Calculated properties

compound	functional	remark	energy change of the surface reaction, each species adsorbed on its own [eV]
CH2C(O)CHC(O)O* → CHC(O)CHC(O)O* + H* on Rh(100)	RPBE//rev-vdW-DF2	not checked against measurements	0.28